Calculated properties

α-cristobalite SiO2(101) surface with 4.9 single silanol groups per nm², band of the Si-O stretch of O bonded to Si and Zn (one mode per cell) at the reacting site after the step O-SiMe3* + ZnEt2 → O-ZnEt* + SiMe3Et (earlier: SiMe3(NMe2) binds at O-H and loses NMe2 as HNMe2), cell area 1.6 nm² / rev-vdW-DF2 (remark: such values missed their lab check in r2SCAN+rVV10; the product may have lower forms) / ω_harm 1052 cm-1